First-principles data

SrCaCo(PO$_4$)$_2$ (P$\bar{1}$), 600 K by r2SCAN+U → median mean free path of heat carriers 7.7 nm, median phonon group velocity (heat-carrying modes) 2.8 km/s, median τ$_{ph}$ (heat carriers) 2.3 ps
RuSbO₄ (I4₁md, #109), at a temperature of 300 K by r2SCAN meta-GGA → median mean free path of heat carriers 110 nm, median phonon group velocity (heat-carrying modes) 3.8 km/s, median τ$_{ph}$ (heat carriers) 25 ps
In$_2$GeSe (I$\bar{4}$2d), 300 K by r2SCAN+rVV10 → median mean free path of heat carriers 120 nm, median phonon group velocity (heat-carrying modes) 2.0 km/s, median τ$_{ph}$ (heat carriers) 60 ps
ScAlSe₃ (Pnma, #62), at a temperature of 600 K by r2SCAN+rVV10 → median mean free path of heat carriers 33 nm, median phonon group velocity (heat-carrying modes) 2.0 km/s, median τ$_{ph}$ (heat carriers) 16 ps